First-principles data

- N$_{2}$H$_{4}$ adsorbed on the Mo(110) surface at an ethylbenzene precoverage of 1.1 nm⁻², 1.75 nm² cell, PhEt: ethylbenzene: RPBE//rev-vdW-DF2 (remark: the same calculation in rev-vdW-DF2 missed its lab check on clean surfaces; the clean surface's cell may differ in width) change in adsorption energy from the clean surface (positive if weaker) 0.22 eV
- atomic H coadsorbed with Cp on Rh(211) (Cp preadsorbed at 2.2 per nm²), simulation cell of 1.78 nm² in the surface plane: RPBE//rev-vdW-DF2 (remark: the same calculation in rev-vdW-DF2 missed its lab check on clean surfaces; the clean surface's cell may differ in width) change in adsorption energy from the clean surface (positive if weaker) 0.12 eV
- RuH2(PF3)3 adsorbed on Ru(0001) precovered with 5.7 CO per nm², 1.59 nm² cell: rev-vdW-DF2 (remark: this method missed its lab check on clean surfaces; an adsorbed state may be short-lived) change in adsorption energy from the clean surface (positive if weaker) 0.27 eV